DFT-r2SCAN run on tetragonal La2ZnTi3O10 in #119 (remark: signs depend on the cell's orientation) finished: second-harmonic coefficient (d31) = 0.40 pm/V
PBEsol + spin-orbit coupling run on tetragonal MgAgAu2 in #139 finished: plasma energy = 8.1 eV, root mean square Fermi speed = 1.20 ×10⁶ m/s, states of both spins at Fermi level = 0.30 per eV per atom, electron phonon coupling lambda = 0.26, transport electron phonon coupling = 0.27, phonon energy below which half of the transport coupling lies = 8.8 meV
HSE06 + spin-orbit coupling run on rhombohedral Cu4SnP10 in #160 finished: undoped Seebeck coefficient (600 K) = -490 μV/K, undoped Seebeck coefficient (900 K) = -356 μV/K
DFT-r2SCAN run on orthorhombic CuScZrS4 in #74 finished: rms displacement along one axis at 298 K (Cu) = 0.106 Å, rms displacement along one axis at 298 K (Sc) = 0.089 Å, rms displacement along one axis at 298 K (Zr) = 0.088 Å, rms displacement along one axis at 298 K (S) = 0.086 Å